First-principles data

At the r2SCAN meta-GGA level, monoclinic Rb3KZn2SnPb (Pm, no. 6) shows an atomic volume of 39.0 Å³ per atom.
At the BEEF-vdW level, As substituting for Ge (site 7 of 7) in Pt5Ni3Ge7Si (Pm) (1 in 21) shows a near-Fermi-level density of states (DOS, window half-width ≈ 0.4 eV) of 0.330 states/eV per atom.